Ba<sub>3</sub>FeTaNbO<sub>9</sub> (space group No. 156) / DFT (PBEsol) / mixing energy relative to Ba<sub>3</sub>FeTa<sub>2</sub>O<sub>9</sub> and Ba<sub>3</sub>FeNb<sub>2</sub>O<sub>9</sub> in the P-3m1 structure -0.550 meV/atom / polycrystalline Poisson's ratio ν (Hill average) 0.281 / longitudinal sound velocity v<sub>l</sub> (polycrystalline) 5.984 km/s / transverse sound velocity v<sub>t</sub> of the polycrystalline aggregate 3.303 km/s / θ<sub>D</sub> from the mean sound velocity 461.5 K